DFT results

Compound; Symmetry; System; Method; E − E(P3 ordering) [meV/atom]
ordered Ge0.25Si0.75O2; P312; P312-type order, 38% pairs of dissimilar atoms; MACE-MPA-0 (machine-learned potential); -0.590